When an O atom (bonded to 1 In and 2 Ga; 3.02 Å from the defect) at an O vacancy (charge +2; the missing O was bonded to 3 In; nearest metals In at 2.7 Å, In at 2.7 Å, Ga at 2.8 Å, In at 2.9 Å and In at 3.2 Å) in amorphous indium gallium oxide with an atomic In:Ga ratio of 1:1 is calculated with r2SCAN (remark: not checked against measurements; a learned potential made the glass; without the cell's charged background, about 0.2 eV higher per unit of positive charge; with the core hole its sign may differ), the initial-state O 1s core-level binding energy shift relative to the O average in the defect-free film is 0.18 eV and the O 1s BE shift (initial state only, same atom, defective minus pristine) is 0.22 eV.
When Al(CH3CH(CH2)CH3)(acac) adsorbed on Al/Cu-terminated θ-CuAl2(101) (acac: acetylacetonate) is calculated with rev-vdW-DF2, the net charge of the adsorbed species by Bader analysis is -1.01 e, the work function change upon adsorption at one adsorbate per 1.88 nm² is -0.41 eV and the highest harmonic vibrational frequency of the adsorbate is 3061 cm⁻¹.
When an ordered monolayer of C6H6O (R-OH → RO* + H*, R = phenyl, H* on a surface anion) on bare RuO2(110) (3.4 molecules per nm², 2 per cell) is calculated with rev-vdW-DF2 (remark: not checked against measurements; r2SCAN+rVV10's magnetism here may be an artefact), the work function of the bare surface is 5.68 eV.
We ran PBE0-D3(BJ)/SMD//B3LYP-D4 with no outer waters on the aqueous conversion of [RuO3(C2H5NO2)(H2O)] (trigonal bipyramidal, triplet, ligand bound by 1 amine N, protonated at carboxyl O) to [RuO2(C2H4NO2)(OH)(H2O)] (octahedral, singlet, ligand bound by 1 amine N and 1 carboxyl O) (balanced by liquid water; ligand, in any protonation state: glycinate) (remark: not checked against measurements) and found that its standard Gibbs energy change at 25 °C is 21.6 kJ mol⁻¹.
We ran r²SCAN+rVV10 on titanium at the coincidence interface joining Ir(111) to a graphene bilayer (solute on the most open Ir site, interfacial coverage 1 atom / 0.83 nm², surface cells matched 13:16, rotation 13.9°, graphene strained -0.5% and -0.5%) (remark: not checked against measurements; an idealized interface, with no sites tried inside the graphene) and found that its energy change on moving the solute from a substitutional site in bulk Ir to the segregation site is 0.25 eV.
We ran r²SCAN molecular dynamics on one impact of a neutral 5 eV Cl atom on fluorinated monoclinic HfO₂(1̄11) surface with 18.3 F atoms per nm² (at normal incidence onto a 0 K slab, aimed 0.1 Å from the highest Hf, flight line 0.54 Å from F (1.8 Å above the top) and 0.10 Å from Hf (at the top), depth below the top host atom, heights above it negative) (remark: the total energy wasn't well conserved; one trajectory, not a mean) and found that its potential energy change ΔV at 609.6 fs along the trajectory is 1.36 eV.
When a substitutional Mn impurity at the Ta site in anosovite-type tantalum(V) nitride (8f position, CN = 6 (N), average neighbour distance 2.09 Å) is calculated with DD-RSH-CAM (remark: a lower state may be missing; this method missed its lab check on levels), the free-to-bound emission linewidth at 300 K (electron capture in charge state -1) is 0.56 eV.
We ran ωB97M-V/SMD//B3LYP-D4 on the third transition state in the aqueous oxidation of the Si-Si bond of SiH2(NH2)-SiH3 (a cluster model of silicon-rich nitride) by HO2⁻ (3 further explicit waters, etchant at 1 mol/L, multistep oxidation; at this point: Si-O forms, Si-Si breaks and O-O breaks) and found that its Si(central)–Si(leaving) Wiberg index is 0.70, its IAO-derived charge of the silicon center is 0.99 e and its IAO-derived partial atomic charge on the Si being displaced is 0.30 e.
When Cr on Sn's site in rutile SnO2 (P42/mnm) (charge -1, spin 3/2, about D2h symmetry, nucleus: Sn with 6 O at 2.03 to 2.09 Å, 3.68 Å from the atom with the most spin, mean of 4 alike) is calculated with r²SCAN on HSE06 geometries, the N↑ − N↓ in the atom's Voronoi cell is 0.002 electrons.
When an O atom (bonded to 2 Ga and 1 Zn; 3.12 Å from the defect) at an O vacancy (charge +2; the missing O was bonded to 1 Ga and 2 Zn; nearest metals Ga at 2.2 Å, Zn at 2.4 Å, Zn at 2.6 Å, Ga at 3.2 Å and Ga at 3.5 Å) in amorphous oxide with a metal composition of In:Ga:Zn = 1:4:1 is calculated with r2SCAN (remark: not checked against measurements; a learned potential made the glass; includes a lasting rearrangement of the glass; without the cell's charged background, about 0.2 eV higher per unit of positive charge; with the core hole its sign may differ), the initial-state O 1s core-level binding energy shift relative to the O average in the defect-free film is 0.08 eV and the O 1s BE shift (initial state only, same atom, defective minus pristine) is 0.29 eV.
We ran transition-state theory on RPBE with r²SCAN+rVV10's prefactor on a single Co adatom on two layers of pseudomorphic Rh on Cu(111) (remark: not checked against measurements; probably depends on the cell's size; the added element's arrangement is assumed) and found that its Γ_hop per path in the second easiest direction at 25 °C is 1.1e+10 s⁻¹, its Γ_hop per path in the second easiest direction at 100 °C is 3.2e+10 s⁻¹ and its Γ_hop per path in the second easiest direction at 250 °C is 1.2e+11 s⁻¹.
When a substitutional O impurity at the Te site in ZnTe (zinc telluride) (neutral, O relaxed off-center) is calculated with r²SCAN + T-matrix (remark: not checked against measurements), the lowest phonon resonance frequency (sharp or broad resonance) in the scattering phase shifts is 1.9 THz.
We ran PBEsol (partly with r²SCAN force constants) + T-matrix on interstitial Ni in bixbyite In2O3 (Ia-3) (charge +4) (remark: not checked against measurements; the defect's scattering is probably a little low; a charged defect's resonance can depend on the cell's size) and found that its lowest phonon resonance frequency (sharp or broad resonance) in the scattering phase shifts is 2.0 THz.
When an O atom (bonded to 2 In and 1 Ga; 2.62 Å from the defect) at an O vacancy holding two H (charge 0; as two H on metals; the missing O was bonded to 4 In; nearest metals In at 2.1 Å, In at 2.2 Å, In at 2.5 Å, In at 2.5 Å and Ga at 3.6 Å) in amorphous In-Ga-Zn oxide (In:Ga:Zn = 3:1:2) is calculated with LAK on r²SCAN geometries (remark: such values missed their lab check; a learned potential made the glass), the electric quadrupole coupling constant C_Q of the O-17 nucleus is 4.79 MHz.
We ran rev-vdW-DF2//r²SCAN+rVV10 on the ligand transfer F* + B(CH3)3 → CH3* + BF(CH3)2, which hands CH3 to a top La atom (originally bonded to 9 F) on (0001) LaF₃ surface (periodic surface cell, 1.33 nm² in area) (remark: r2SCAN+rVV10 missed its lab check on barriers; a higher saddle may lie on the way; a lower path may exist; the barrier may be largely the molecule's release from another site; the saddle covers only a later part of the step; the saddle covers only part of the step) and found that its reverse barrier from the adsorbed products is 0.40 eV.
We ran r²SCAN+rVV10 on polar orthorhombic (Pca21) ZrO2 with Zn on 3.12% of the cation sites and compensating vacancies on 1.56% of the O sites (clamped to the polar phase's (001) plane at +2% biaxial strain, in its own lowest orientation, one quasi-random Zr31ZnO63 cell) and found that its unit-cell volume per cation site is 34.64 Å3 and its mean biaxial stress (tension positive) is 5.5 GPa.
When interstitial oxygen near the interface of a HfO₂/SiO₂ stack on Si₀.₇₅Ge₀.₂₅(001) strained to the Si lattice (0.0 Å into the Si0.75Ge0.25 from interface 1, the upper (001) face of Si0.75Ge0.25 against SiO2, bonded to 2 Si at charge 0, bonded to 2 Si at charge -2) is calculated with HISS (remark: one site in one model; one charge is only metastable; its rebonding leaves an atom further out short of a bond; the defect moves or rebonds away from this site; not converged with the cell's size; the same calculation in HSE06 missed its lab check), the trap energy ET − EV for the 0/-1 transition, with respect to the Si₀.₇₅Ge₀.₂₅ valence band is 3.43 eV and the trap energy ET − EV for the 0/-2 transition, with respect to the Si₀.₇₅Ge₀.₂₅ valence band is 2.37 eV.
When a complex of an interstitial H atom and a substitutional C impurity at the O site in β-gallia (O site with Ga coordination number 3 and average bond distance 1.91 Å, supercell moment 1 μB for charge 0, 0 μB for charge -1) is calculated with r2SCAN (remark: one charge is never the lowest (negative U); this method missed its lab check), the (0/−1) acceptor level above the valence band is 1.70 eV and the (0/−1) acceptor level below the conduction band is 1.32 eV.
We ran r²SCAN+rVV10 on a near-interface Si dangling bond with two O and one Si back-bonds at SiO₂ on Si(111) (1.4 Å into the amorphous SiO2 from interface 1, total charge 0, reaction: Si• + HCl → Si-Cl + H) (remark: one path at one site in one model; not checked against measurements) and found that its reaction energy from isolated reactants to isolated products is -0.30 eV.
We ran PBEsol on diffusion of the pair of substitutional As and a vacancy on Si sites along the (011) twin boundary in MnP-type NiSi (remark: not checked against measurements) and found that its segregation energy of the defect from the NiSi lattice interior (negative = trapped at the boundary) is -0.26 eV.
We ran RPBE on rescaled rev-vdW-DF2 geometries on Sc in place of one Ta atom 0.6 Å below the N-terminated ε-TaN(10-11) surface (remark: the same calculation in rev-vdW-DF2 missed its lab check on pure metals) and found that its substitution energy E_sub (Sc on the Ta site, elemental solid reference states) is -1.80 eV and its solute segregation energy (zero at the corresponding site 3.7 Å deep, negative where this site is more stable) is -0.62 eV.
We ran ωB97M-V/SMD//B3LYP-D4 with no outer waters on the aqueous species Ag(C₃H₄N₂)₂⁺ (linear, singlet, ligand bound by 2 ring N, protonated at ring N ×2; ligand, in any protonation state: pyrazole) and found that its IAO charge on Ag is 0.67 e, its mean intrinsic atomic orbital charge per pyrazole ligand is 0.16 e and its IAO partial charge of the most positively charged hydrogen atom is 0.377 e.
We ran B2GP-PLYP-D3(BJ)//ωB97X-D3(BJ) on the gas-phase dissociative ionization e⁻ + W(O)Et4 → W(O)Et3 + C2H5⁺ + 2 e⁻ (remark: not checked against measurements) and found that its 0 K thermochemical limit for the reaction is 10.01 eV.
When the band of the Ru-C stretch of CH bonded to two C and Ru (mixed with the skeletal bend at CH bonded to two C and Ru; one mode per cell) at the reacting site after the step RuCp2 → Ru(C5H5)* + C5H5* on Ru(0001) surface with a (2×2) overlayer of O in hcp hollows at 0.25 ML coverage (computational cell 1.0 nm² in area) is calculated with r²SCAN+rVV10 (remark: such values missed their lab check in r2SCAN+rVV10; the product may have lower forms), the harmonic vibrational frequency is 376 cm⁻¹ and the harmonic frequency with H replaced by D is 365 cm⁻¹.